DFT results

Zn2HgSeTe2 (P3m1), Ga_Zn defect (next to 3 Se and 1 Te), 1 out of 8 by PBEsol (remark: doubtful: the moment doesn't fit the electron count, so bands are partly filled on this k-mesh) -> net magnetic moment of the simulation cell (spin only) 0.555 μB, largest on-site spin moment 0.127 μB
Tl3SbS3 (R3m), P_S defect, 1 out of 12 by PBE -> net magnetic moment of the simulation cell (spin only) 1 μB, largest on-site spin moment 0.590 μB
GeSi3O8 (Cmmm), neutral v_Si defect (site 2 of 2), 24-atom supercell by LDA (remark: doubtful: the moment doesn't fit the electron count, so bands are partly filled on this k-mesh) -> net magnetic moment of the simulation cell (spin only) 2.5 μB, largest on-site spin moment 0.349 μB
chromium sesquisulfide (R-3), neutral v_Cr defect (site 2 of 3), 30-atom supercell by PBEsol (remark: doubtful: the moment doesn't fit the electron count, so bands are partly filled on this k-mesh) -> net magnetic moment of the simulation cell (spin only) 1.684 μB, largest on-site spin moment 2.341 μB
K2TaSbO6 (P4/mmm), N_O defect (next to 2 Ta), x_N = 16.7% by rSCAN -> net magnetic moment of the simulation cell (spin only) 1 μB, largest on-site spin moment 0.599 μB
Ti2Si3C5 (P3m1), neutral Si vacancy (site 1 of 3), 30-atom cell by r2SCAN (remark: doubtful) -> net magnetic moment of the simulation cell (spin only) 1.953 μB
pyrargyrite silver thioantimonite, Sn_Sb defect, 1 out of 6 by LDA (remark: doubtful) -> net magnetic moment of the simulation cell (spin only) 0.386 μB, largest on-site spin moment 0.107 μB
sinoite (disilicon dinitride oxide), S_N defect, 1 out of 12 by WC -> net magnetic moment of the simulation cell (spin only) 1 μB, largest on-site spin moment 0.247 μB
HZO (I-4m2), neutral v_Zr defect, 30-atom supercell by r²SCAN+D3(BJ) -> net magnetic moment of the simulation cell (spin only) 4 μB, largest on-site spin moment 0.670 μB
monoclinic cesium bisulfate, N_O defect (site 3 of 4), 1 out of 16 by PBE+D3(BJ) -> net magnetic moment of the simulation cell (spin only) 1 μB, largest on-site spin moment 0.517 μB
WMo3S8 (Pmm2), Bi_Mo defect (site 2 of 3), 1 out of 6 by PBE+D3(BJ) (remark: doubtful) -> net magnetic moment of the simulation cell (spin only) 0.100 μB, largest on-site spin moment 0.022 μB
ZB gallium arsenide, neutral H_i defect, 32-atom supercell by r2SCAN -> net magnetic moment of the simulation cell (spin only) 0.926 μB, largest on-site spin moment 0.189 μB
WVS4 (P-6m2), Bi_V defect, 1 out of 4 by PBE+D3(BJ) -> net magnetic moment of the simulation cell (spin only) 0.003 μB, largest on-site spin moment 0.000 μB
BaSrO2 (C2/m), neutral O vacancy, under -3.6% of biaxial strain in the (11-20) plane ({110} on the underlying cubic axes), 36-atom cell by PBEsol (remark: doubtful: the moment doesn't fit the electron count, so bands are partly filled on this k-mesh) -> net magnetic moment of the simulation cell (spin only) 1.111 μB, largest on-site spin moment 0.037 μB
In3Al2P2As3 (Cm), neutral As vacancy (site 2 of 3), 30-atom cell by HSEsol (remark: doubtful) -> net magnetic moment of the simulation cell (spin only) 1 μB
Al4N3P (Pm), C_N defect (site 1 of 3), 1 in every 12, with +1.5% equibiaxial strain parallel to (001) in the ordered crystal's frame by PBE (remark: doubtful) -> net magnetic moment of the simulation cell (spin only) 0.315 μB, largest on-site spin moment 0.037 μB
copper chromium disulfide (R3m), Cl_S defect (6-fold site), 1 out of 14 by WC (remark: doubtful: the moment doesn't fit the electron count, so bands are partly filled on this k-mesh) -> net magnetic moment of the simulation cell (spin only) 21.46 μB, largest on-site spin moment 2.785 μB
Cs2AgAlCl6 (Fm-3m), Ge_Al defect, 1 out of 4 by B3LYP (remark: doubtful) -> net magnetic moment of the simulation cell (spin only) 1 μB
TiVAl2O6 (R-3), neutral Al_V defect, 40-atom supercell by PBE -> net magnetic moment of the simulation cell (spin only) 10 μB, largest on-site spin moment 1.782 μB
GeSi2O6 (C2), neutral v_Ge defect, 36-atom supercell by LDA -> net magnetic moment of the simulation cell (spin only) 4 μB, largest on-site spin moment 0.897 μB
MoSSe (P-6m2), P_S defect, x_P = 25% by PBE+D3(BJ) (remark: doubtful) -> net magnetic moment of the simulation cell (spin only) 0.145 μB, largest on-site spin moment 0.093 μB
NaMgBO3 (C2/c), Ge_B defect, 1 out of 6 by PBE -> net magnetic moment of the simulation cell (spin only) 1 μB, largest on-site spin moment 0.309 μB
Al4SbAs3 (P-43m), neutral Al_As defect, 32-atom supercell by PBE (remark: doubtful: the moment doesn't fit the electron count, so bands are partly filled on this k-mesh) -> net magnetic moment of the simulation cell (spin only) 1.555 μB, largest on-site spin moment 0.110 μB
potassium bromide (R-3m), Te_Br defect, -2.4% biaxial strain in the (111) plane, 1/16 doping by TPSS -> net magnetic moment of the simulation cell (spin only) 1 μB, largest on-site spin moment 0.421 μB